DFT results

With AFQMC on the volume (with the RPA's size correction), we obtain for TiGeO4 [P2_1/c, monoclinic] a B_AFQMC of 239 GPa, an AFQMC equilibrium volume of 9.85 Å³ per atom and a ΔV/V (AFQMC − DFT) of -0.1 %.

With r²SCAN, we obtain for Pt2IrFe2Mo2 [I4/mmm, tetragonal] a V/N of 14.3 Å³ per atom.

With r²SCAN, we obtain for Li5N [Pmma] a volumetric mass density of 0.93 g cm⁻³, a decomposition energy ΔE_d (compound minus competing phases) of 10 meV/atom, a cohesive energy (E_coh) of 2.40 eV per atom and a DOS at the Fermi level of 0.14 per eV per atom.

With r²SCAN+U+rVV10, we obtain for VAgNO5 [C2, monoclinic] (no spin) an enthalpy of formation of -1.17 eV per atom.